tetragonal Ca2LaY5Te8 (space group P4/mmm) | r²SCAN+rVV10 | ρ0λ 17.4 10⁻¹⁶ Ω m² | resistivity × electron MFP, best axis 16.3 10⁻¹⁶ Ω m² | resistivity × electron MFP, worst axis 20.5 10⁻¹⁶ Ω m² | majority-minus-minority spin polarisation of the current 0.00 %
rhombohedral Ba4PbBi2SnO12 (space group R-3) | r2SCAN meta-GGA | ρ0λ 42.7 10⁻¹⁶ Ω m² | resistivity × electron MFP, best axis 39.3 10⁻¹⁶ Ω m² | resistivity × electron MFP, worst axis 51.5 10⁻¹⁶ Ω m² | majority-minus-minority spin polarisation of the current 0.00 %
tetragonal Fe5Ni4Si18 (space group I4/mmm) | r2SCAN meta-GGA | ρ0λ 13.7 10⁻¹⁶ Ω m² | resistivity × electron MFP, best axis 13.2 10⁻¹⁶ Ω m² | resistivity × electron MFP, worst axis 15.0 10⁻¹⁶ Ω m² | majority-minus-minority spin polarisation of the current 0.00 %
DyFeB4 (space group Cmmm) | r2SCAN meta-GGA | ρ0λ 26.4 10⁻¹⁶ Ω m² | resistivity × electron MFP, best axis 21.1 10⁻¹⁶ Ω m² | resistivity × electron MFP, worst axis 39.9 10⁻¹⁶ Ω m² | majority-minus-minority spin polarisation of the current 42 %
hexagonal tantalum carbide (space group P63/mmc) | r²SCAN+rVV10 | ρ0λ 17.7 10⁻¹⁶ Ω m² | resistivity × electron MFP, best axis 17.6 10⁻¹⁶ Ω m² | resistivity × electron MFP, worst axis 17.8 10⁻¹⁶ Ω m² | majority-minus-minority spin polarisation of the current 0.00 %
tetragonal LiCa3La3Mg6Au8Te6 (space group P4/nmm) | r2SCAN meta-GGA | ρ0λ 25.4 10⁻¹⁶ Ω m² | resistivity × electron MFP, best axis 16.9 10⁻¹⁶ Ω m² | majority-minus-minority spin polarisation of the current 0.00 %
tetragonal MnFeNi6 (space group P4/mmm) | r2SCAN meta-GGA | ρ0λ 10.1 10⁻¹⁶ Ω m² | resistivity × electron MFP, best axis 10.1 10⁻¹⁶ Ω m² | resistivity × electron MFP, worst axis 10.1 10⁻¹⁶ Ω m² | majority-minus-minority spin polarisation of the current 67 %
VRu2Rh8Ir (space group P4/mmm) | r2SCAN meta-GGA | ρ0λ 6.8 10⁻¹⁶ Ω m² | resistivity × electron MFP, best axis 5.8 10⁻¹⁶ Ω m² | resistivity × electron MFP, worst axis 10.5 10⁻¹⁶ Ω m² | majority-minus-minority spin polarisation of the current 0.00 %